DFT results

At the PBEsol+D3(BJ) level, a (111)-oriented surface of antifluorite magnesium stannide (Fm3̄m) (11.7 Å film) shows an ionization energy of 3.43 eV. According to r2SCAN, a (112̄0)-oriented surface of MgZnO₂ (P3m1) (8.2 Å film) has an ionization energy of 5.78 eV. According to HSEsol, a (001)-oriented film of SrSnP (about 9 Å thick (on the ordered crystal's own axes), with In for the outermost Sn) has an ionization energy of 5.05 eV. At the PBE+D3 level, a (001)-oriented surface of chlorargyrite (silver chloride) (16.9 Å film) shows an ionization energy of 5.54 eV. In the lab, AgCl (Fm-3m) shows an ionisation energy of 6 eV (photoemission threshold).